Compound, Space group, Functional, Band-gap shift per unit pressure [meV/GPa], Calculated derivative of the band gap with respect to ln V [eV], Calculated volume deformation potential of the minimum direct band gap [eV], Bulk modulus B [GPa]
InF4, C2/m, r²SCAN+rVV10, -97.6, 0.38, 0.43, 3.9
YAgTe2O8, I-4, DFT-r2SCAN, -22.7, 2.22, 1.99, 98.1